unimolecular decomposition of NH2OH(g) to H2NO(g) and H(g), parent molecule: hydroxylamine | ωB97M-V//ωB97X-D3(BJ) (remark: not checked against measurements) | bond dissociation energy D_0: 3.15 eV
gaseous [CuI]2, name: copper monoiodide dimer | B2GP-PLYP-D3(BJ)//ωB97X-D3(BJ) (remark: not checked against measurements; probably a little low, as the bonds to iodine come out too short) | EA_v: 0.60 eV | vertical detachment energy (VDE) of the structurally rearranged anion: 2.23 eV
bare (0001) face of ruthenium, reaction [C5H6O2]H* + Hf(NMe2)4 → [C5H6O2]Hf(NMe2)3* + HNMe2 (Hf(NMe2)4 = tetrakis(dimethylamido)hafnium) at a full inhibitor layer of acetylacetone (enol) (bound by Hacac → C5H7O2* + ½ H2; 2.5 per nm²), 1.57 nm² supercell, gas pressure 10 Pa | transition-state theory on optB88-vdW//r2SCAN+rVV10 (remark: not checked against measurements; with estimated vibrations) | Arrhenius activation energy for reaction from the adsorbed state (250 °C): 0.46 eV | log10 of the forward rate constant from the adsorbed state (s⁻¹) at 250 °C: 4.2 | common logarithm of the rate coefficient for the reverse process (per second) at 250 °C: 0.1 | activation energy from the local Arrhenius slope for gaseous product desorption at 250 °C: 0.79 eV | log10 of the desorption rate constant of the gaseous product in s⁻¹ at 250 °C: 10.5 | log10 of the reactive uptake coefficient at 250 °C: -4.8
Zn segregated at the Σ9 (221)[1-10] symmetric tilt grain boundary in fcc Cu, replacing copper 3.4 Å from the grain-boundary plane, one solute atom for every 0.77 nm² | r2SCAN (remark: this method missed its lab check) | solute segregation energy, referenced to a substitutional site in bulk Cu (negative values favour segregation): 0.01 eV
HCOOH on the bare NiAl(110) surface, molecular adsorbate, areal density 1.08 nm⁻² | rev-vdW-DF2 | closest bonding distance of adsorbate O to surface Al: 1.82 Å
gaseous PMe2(OSiMe3), name: dimethyl(trimethylsiloxy)phosphine | r2SCAN-D4//ωB97X-D3(BJ) (remark: not checked against measurements) | vertical ionisation energy (VIE): 8.00 eV | ionization energy (adiabatic): 7.15 eV
dissociation of gas-phase NiCl⁺ into Ni⁺ and Cl | ωB97M-V//ωB97X-D3(BJ) (remark: not checked against measurements; the double hybrid and the other functionals disagree) | ΔE_diss(0 K): 2.29 eV
O on C's site in a stack of monoclinic HfO2(001) between TaC(001) electrodes, 4.4 Å inside the electrode from interface 1, at a site bonded to 6 Ta, 7.5×10¹³ per cm² | HSE06 (remark: one site in one model) | net Bader charge of the O atom: -1.47 e
the second transition state in the aqueous cleavage of the Sn-O bond of Sn(OH)3-OSn(OH)3 (a cluster model of SnO2) by NH2OH (by its O), 3 further explicit waters, etchant at 1 mol/L, a path on which the metal first binds the new group; at this point: 2 H transfers | ωB97M-V/SMD//B3LYP-D4 | Wiberg bond index of the Sn–O bond to the leaving group: 0.38 | partial charge on the central Sn from IAO population analysis: 1.93 e | IAO-derived partial atomic charge on the O being displaced: -0.86 e
amorphous HfO2 with 6.7 OH per 100 Å² of surface, MoO2Cl2 adsorbed on a full inhibitor layer of trimethoxy(propyl)silane (bound by Si(nPr)(OMe)3 + H* → SiC5H13O2* + CH4O; 2.5 per nm²), in-plane cell area 1.19 nm² | transition-state theory on optB88-vdW//r2SCAN+rVV10 (remark: not checked against measurements; one patch of a glass that a learned potential made; with estimated vibrations) | log10 of the rate constant for non-dissociative desorption in s⁻¹ at 250 °C: 12.8
amorphous Ta2O5 (4.7 OH/nm²) after the reaction Mo(CO)6 → Mo(CO)5* + CO, H2 adsorbed, in-plane cell area 1.27 nm² | r2SCAN+rVV10 (remark: one patch of a glass that a learned potential made; the slab has a lower form) | minimum distance between hydrogen atoms of the molecule and surface hydrogen atoms: 2.21 Å | net Bader charge of the adsorbed molecule: 0.00 e
Ga(NMe2)3 adsorbed on hydroxylated bixbyite In2O3(111), with 3.4 bridging OH per nm², molecular adsorbate, areal density 0.56 nm⁻² | HSE06-D3//r2SCAN+rVV10 (remark: not checked against measurements; counts from the monomer, though the vapour can be largely dimers; a bond of the surface opens) | E_ads (negative for stable adsorption): -3.05 eV
gaseous Mo(cod)(CO)2⁺, doublet, cation of: dicarbonyl(1,5-cyclooctadiene)molybdenum | ωB97X-D3(BJ) | shortest distance from the central molybdenum atom to a ligand carbon atom: 1.946 Å | longest Mo–C distance from the central atom to a ligand: 2.400 Å | C–Mo–C valence angle: 89 deg | smallest C-Mo-cod angle: 94 degrees | largest C-Mo-cod angle: 140 degrees
Si-Ge bond oxidation by H2O2 + F⁻ (aqueous, SiGe cluster model Si(GeH3)(OH)2-GeH3), stepwise oxidation by 1 molar preassociated etchant with 3 added explicit waters | ωB97M-V/C-PCM//B3LYP-D4 (remark: this method missed its lab check; the vibrations don't confirm a saddle) | Gibbs energy at 25 °C of the second transition state, where the silicon–germanium bond breaks, referenced to infinitely separated reactants: 13.9 kJ mol⁻¹
[Ni(C3H2O4)(OH)(H2O)3]− in water, octahedral, triplet, ligand bound by 2 carboxyl O; ligand, in any protonation state: malonate | B3LYP-D4/C-PCM with no outer waters | harmonic wavenumber of the highest-frequency mode: 3832 cm^-1
single gas-phase pair of neutral N and Al atoms, lowest state identified, spin-unrestricted SCF | scalar-relativistic r2SCAN | number of unpaired electrons (nα − nβ) at r = 0.8 Å: 0.00 | number of unpaired electrons (nα − nβ) at r = 0.9 Å: 0.00 | number of unpaired electrons (nα − nβ) at r = 1 Å: 0.00 | number of unpaired electrons (nα − nβ) at r = 1.5 Å: 2
gaseous CoCl2(NH2), name: amidodichlorocobalt | ωB97M-V without VV10//ωB97X-D3(BJ) (remark: not checked against measurements) | average static electronic dipole polarizability: 12.7 Å3
amorphous SiO2 with 4.1 OH per 100 Å² of surface, reaction O-[C3H9Si]* + MoO2Br2 → O-MoO2Br* + [C3H9Si]Br at a full inhibitor layer of (dimethylamino)trimethylsilane (bound by SiMe3(NMe2) + H* → SiC3H9* + C2H7N; 2.8 per nm²), less one molecule per cell,, 1.45 nm² supercell, gas pressure 10 Pa | transition-state theory on r2SCAN+rVV10 (remark: not checked against measurements; one patch of a glass that a learned potential made; the slab has a lower form; with estimated vibrations) | log10(A / s⁻¹) for the reaction from the adsorbed state at 400 °C: 12.7 | log10 of the forward rate constant from the adsorbed state (s⁻¹) at 400 °C: 1.3
H2O adsorbed on the Si-terminated Mo5Si3(110) surface | detailed balance with unit sticking on r2SCAN+rVV10//rev-vdW-DF2 (remark: the same calculation in rev-vdW-DF2 missed its lab check on binding energies) | log₁₀ of the desorption rate coefficient in s⁻¹ at 200 °C: 10.1 | log₁₀ of the desorption rate coefficient in s⁻¹ at 300 °C: 10.9 | log₁₀ of the desorption rate coefficient in s⁻¹ at 400 °C: 11.5
gas-phase dissociative ionization e⁻ + Rh(Me-amd)(C2H4)2 → Rh(C2H4)2 + Me-amd⁺ (rearranged) + 2 e⁻, Me-amd: N,N'-dimethylacetamidinato | B2GP-PLYP-D3(BJ)//ωB97X-D3(BJ) (remark: not checked against measurements) | thermochemical threshold at 0 K: 11.68 eV
Br atom transfer from adsorbed SiH2Br to the Si-terminated TaSi2(10-12) surface, leaving SiH2* | rev-vdW-DF2 (remark: this method missed its lab check) | activation energy from the adsorbed reactant: 0.16 eV
reactant complex of the gas-phase ligand exchange Cu(acac)2 + AlH3 → CuH(acac) + AlH2(acac), doublet; acac: acetylacetonate | ωB97X-D3(BJ) | scissile Cu–O bond distance: 1.97 Å | Cu–O Mayer BO (bond cleaved in the reaction): 0.87 | scissile Al–H bond distance: 1.64 Å | Al–H Mayer BO (bond cleaved in the reaction): 0.80 | d(Cu–H) for the bond formed by the reaction: 2.10 Å | MBO of the Cu–H bond that forms in the reaction: 0.17
rearranged form of bare β-Si3N4(0001), recoil ejection of N from the surface, kick 50° from the outward normal at a random open azimuth to the N atom, which has 2 N-Si bonds to the surface and is outermost, 1.50 nm² cell at 0 K | r2SCAN molecular dynamics (remark: not checked against measurements) | recoil energy threshold: 10.4 eV | ratio of the recoil energy threshold to the removal energy with atoms held fixed: 1.39
loss of one F atom from adsorbed SiFI3 to the surface, forming SiI3* and F*, on Si-terminated TiSi2 (C54) (111) | optB88-vdW//rev-vdW-DF2 (remark: the same calculation in rev-vdW-DF2 missed its lab check; the path may rise further; only an estimate, as no saddle converged; further bonds break past the saddle) | activation energy from the adsorbed reactant: 0.31 eV | transition-state level on the energy profile, with the gas-phase reactant as zero: -0.44 eV